{"compound": "CsHg5Cl11", "space_group": "C2/m", "system": "(110) surface, ending in Cl (out of HgCl) over Hg, from the bulk band edges", "method": "hybrid DFT (HSE06)", "electron affinity (EA) [eV]": 4.37}